First-principles data

KTlSc4Te8 (R3m); PBEsol; modulus of rigidity 12 GPa; modulus of elasticity 32 GPa
Ni-Cu-Zn compound NiCu2Zn (#123); r2SCAN; modulus of rigidity 70 GPa; modulus of elasticity 184 GPa
LiZnBS3 (#9); r2SCAN; modulus of rigidity 24 GPa; modulus of elasticity 60 GPa
PbSbTe (#156); r2SCAN+rVV10; modulus of rigidity 22 GPa; modulus of elasticity 54 GPa
Ta8WOsSb2 (P-4m2); r2SCAN+rVV10; modulus of rigidity 103 GPa; modulus of elasticity 268 GPa
lithium aluminum silicide (LiAl3Si6) (#51); r2SCAN; modulus of rigidity 51 GPa; modulus of elasticity 127 GPa
K-Ba-Bi compound KBaBi (#216); r2SCAN; modulus of rigidity 9 GPa; modulus of elasticity 24 GPa
strontium aluminum iridium oxide (Sr2AlIrO6) (#225); r2SCAN; modulus of rigidity 102 GPa; modulus of elasticity 259 GPa
niobium germanide (Nb3Ge) (#86); r2SCAN; modulus of rigidity 69 GPa; modulus of elasticity 184 GPa
copper titanium oxide (Cu2TiO4) (#88); r2SCAN+U; modulus of rigidity 72 GPa; modulus of elasticity 194 GPa
MoBS3 (P-3m1); r2SCAN+rVV10; modulus of rigidity 42 GPa; modulus of elasticity 102 GPa
silver copper oxide (AgCuO2) (#12); r2SCAN+U; modulus of rigidity 18 GPa; modulus of elasticity 50 GPa